Simulation summary

1. In-Zn-O in the amorphous phase (In:Zn at. ratio 2:1), H on metal at two interstitial H from a split H2 (charge 0): LAK on r2SCAN geometries (remark: such values missed their lab check, which had only other elements; a learned potential made the glass) unsigned quadrupolar coupling C_Q of the ²H nucleus, average of 4 sites 0.042 MHz, ²H C_Q magnitude (min. of 4 sites) 0.032 MHz, maximum magnitude of the ²H quadrupolar coupling constant C_Q over 4 sites 0.060 MHz, spread (1 s.d.) in the absolute value of the nuclear quadrupole coupling constant C_Q of ²H among 4 sites 0.013 MHz
2. a-InGaZnO (In:Ga:Zn = 2:1:2), H on metal at an O vacancy holding one H (charge -1; with two electrons trapped on metals): r2SCAN (remark: such values missed their lab check, which had only other elements; a learned potential made the glass; most sites may ionize in a larger cell; some sites aren't minima in HSE06; some sites include a lasting rearrangement of the glass; most sites are probably less stable than at charge +1) unsigned quadrupolar coupling C_Q of the ²H nucleus, average of 25 sites 0.062 MHz, ²H C_Q magnitude (min. of 25 sites) 0.030 MHz, maximum magnitude of the ²H quadrupolar coupling constant C_Q over 25 sites 0.101 MHz, spread (1 s.d.) in the absolute value of the nuclear quadrupole coupling constant C_Q of ²H among 25 sites 0.019 MHz, mean absolute value of C_Q(H-2) over the 4 sites bonded to 1 Ga plus 1 Zn 0.076 MHz, ²H quadrupole coupling constant magnitude C_Q averaged over the 5 sites where the ²H bonds to 2 In 0.058 MHz
3. a-InGaZnO (In:Ga:Zn = 5:1:6), H on metal at interstitial H (charge -1): LAK on r2SCAN geometries (remark: such values missed their lab check, which had only other elements; a learned potential made the glass; some sites include a lasting rearrangement of the glass; most sites probably have a lower form) mean absolute value of C_Q(H-2) over the 3 sites bonded to 1 In plus 2 Zn 0.059 MHz, ²H quadrupole coupling constant magnitude C_Q averaged over the 6 sites where the ²H bonds to 2 Zn 0.054 MHz
4. In-Ga-O in the amorphous phase (In:Ga at. ratio 1:2), H on metal at an O vacancy holding two H (charge 0): r2SCAN (remark: such values missed their lab check, which had only other elements; a learned potential made the glass; some sites include a lasting rearrangement of the glass) unsigned quadrupolar coupling C_Q of the ²H nucleus, average of 16 sites 0.076 MHz, ²H C_Q magnitude (min. of 16 sites) 0.028 MHz, maximum magnitude of the ²H quadrupolar coupling constant C_Q over 16 sites 0.097 MHz, spread (1 s.d.) in the absolute value of the nuclear quadrupole coupling constant C_Q of ²H among 16 sites 0.015 MHz, ²H quadrupole coupling constant magnitude C_Q averaged over the 9 sites where the ²H bonds to 1 Ga 0.077 MHz, ²H quadrupole coupling constant magnitude C_Q averaged over the 4 sites where the ²H bonds to 2 Ga 0.085 MHz
5. a-InGaZnO (In:Ga:Zn = 1:1:2), hydroxyl's H at interstitial H (charge +1): HSE06 on r2SCAN geometries (remark: such values missed their lab check, which had only other elements; a learned potential made the glass; some sites include a lasting rearrangement of the glass) arithmetic mean of the ²H C_Q magnitudes at the 3 sites where the O carrying the H is bound to 1 In and 1 Ga 0.216 MHz, size of the quadrupole coupling C_Q of ²H (mean over the 3 sites where its O is bonded to 1 In, 1 Ga and 1 Zn) 0.218 MHz, arithmetic mean of the ²H C_Q magnitudes at the 9 sites where the O carrying the H is bound to 1 In and 2 Zn 0.227 MHz, ²H quadrupole coupling constant magnitude C_Q averaged over the 3 sites where the parent O is coordinated by 3 Zn 0.261 MHz
6. a-InGaZnO (In:Ga:Zn = 1:4:1), hydroxyl's H at interstitial H (charge +1): LAK on r2SCAN geometries (remark: such values missed their lab check, which had only other elements; a learned potential made the glass; some sites include a lasting rearrangement of the glass) unsigned quadrupolar coupling C_Q of the ²H nucleus, average of 32 sites 0.244 MHz, ²H C_Q magnitude (min. of 32 sites) 0.138 MHz, maximum magnitude of the ²H quadrupolar coupling constant C_Q over 32 sites 0.305 MHz, spread (1 s.d.) in the absolute value of the nuclear quadrupole coupling constant C_Q of ²H among 32 sites 0.050 MHz, ²H quadrupole coupling constant magnitude C_Q averaged over the 7 sites where the parent O is coordinated by 2 Ga 0.249 MHz, arithmetic mean of the ²H C_Q magnitudes at the 6 sites where the O carrying the H is bound to 1 Ga and 1 Zn 0.248 MHz
7. In-Ga-O in the amorphous phase (In:Ga at. ratio 1:1), H on metal at an O vacancy holding one H (charge -1; with two electrons trapped on metals): LAK on r2SCAN geometries (remark: such values missed their lab check, which had only other elements; a learned potential made the glass; some sites may ionize in a larger cell; some sites aren't minima in HSE06; some sites include a lasting rearrangement of the glass; most sites are probably less stable than at charge +1) unsigned quadrupolar coupling C_Q of the ²H nucleus, average of 33 sites 0.069 MHz, ²H C_Q magnitude (min. of 33 sites) 0.045 MHz, maximum magnitude of the ²H quadrupolar coupling constant C_Q over 33 sites 0.097 MHz, spread (1 s.d.) in the absolute value of the nuclear quadrupole coupling constant C_Q of ²H among 33 sites 0.017 MHz, ²H quadrupole coupling constant magnitude C_Q averaged over the 3 sites where the ²H bonds to 1 Ga 0.081 MHz, ²H quadrupole coupling constant magnitude C_Q averaged over the 6 sites where the ²H bonds to 1 In 0.053 MHz
8. amorphous In-Ga-Zn oxide (In:Ga:Zn = 1:1:4), H on metal at interstitial H (charge -1): LAK on r2SCAN geometries (remark: such values missed their lab check, which had only other elements; a learned potential made the glass; some sites include a lasting rearrangement of the glass; most sites probably have a lower form) unsigned quadrupolar coupling C_Q of the ²H nucleus, average of 24 sites 0.059 MHz, ²H C_Q magnitude (min. of 24 sites) 0.031 MHz, maximum magnitude of the ²H quadrupolar coupling constant C_Q over 24 sites 0.087 MHz, spread (1 s.d.) in the absolute value of the nuclear quadrupole coupling constant C_Q of ²H among 24 sites 0.016 MHz, mean absolute value of C_Q(H-2) over the 4 sites bonded to 1 In plus 1 Zn 0.060 MHz, ²H quadrupole coupling constant magnitude C_Q averaged over the 9 sites where the ²H bonds to 2 Zn 0.057 MHz
9. Ga-Zn-O in the amorphous phase (Ga:Zn at. ratio 5:1), hydroxyl's H at an O vacancy holding two H (charge +2): HSE06 on r2SCAN geometries (remark: such values missed their lab check, which had only other elements; a learned potential made the glass) unsigned quadrupolar coupling C_Q of the ²H nucleus, average of 8 sites 0.210 MHz, ²H C_Q magnitude (min. of 8 sites) 0.072 MHz, maximum magnitude of the ²H quadrupolar coupling constant C_Q over 8 sites 0.275 MHz, spread (1 s.d.) in the absolute value of the nuclear quadrupole coupling constant C_Q of ²H among 8 sites 0.068 MHz
10. amorphous In-Ga-Zn oxide (In:Ga:Zn = 3:1:1), H on metal at an O vacancy holding one H (charge -1; with two electrons trapped on metals): HSE06 on r2SCAN geometries (remark: such values missed their lab check, which had only other elements; a learned potential made the glass; most sites may ionize in a larger cell; some sites aren't minima in HSE06; some sites include a lasting rearrangement of the glass; most sites are probably less stable than at charge +1) mean absolute value of C_Q(H-2) over the 12 sites bonded to 1 In plus 1 Zn 0.068 MHz
11. amorphous Ga-Zn oxide (Ga:Zn = 2:1), H on metal at an O vacancy holding two H (charge 0): HSE06 on r2SCAN geometries (remark: such values missed their lab check, which had only other elements; a learned potential made the glass) unsigned quadrupolar coupling C_Q of the ²H nucleus, average of 16 sites 0.080 MHz, ²H C_Q magnitude (min. of 16 sites) 0.055 MHz, maximum magnitude of the ²H quadrupolar coupling constant C_Q over 16 sites 0.099 MHz, spread (1 s.d.) in the absolute value of the nuclear quadrupole coupling constant C_Q of ²H among 16 sites 0.012 MHz, ²H quadrupole coupling constant magnitude C_Q averaged over the 5 sites where the ²H bonds to 1 Ga 0.078 MHz, ²H quadrupole coupling constant magnitude C_Q averaged over the 3 sites where the ²H bonds to 2 Ga 0.097 MHz